compound; symmetry; case; method; remark; result
ordered InTe0.5Se0.5; R-3m; -; OFR2; -; density of states within about 0.4 eV of the Fermi energy 0.451 states/eV per atom
Sc4MoAl3; I4/mmm; -; TM; doubtful: the average over energy may be far from the value at the Fermi level itself, and can even change the other way; density of states within about 0.4 eV of the Fermi energy 0.679 states/eV per atom
BaOsBiO6; P312; neutral Cu_i, 27-atom host supercell, chemical potentials taken from the elemental phases; SevenNet-0 (machine-learned potential); -; ΔE_f 1.65 eV
SrRhPdP2; I-4m2; Li substituting for Pd, 1 in 5; HSE06; doubtful: it includes the strain energy of another functional's geometry; ΔE_sub -0.07 eV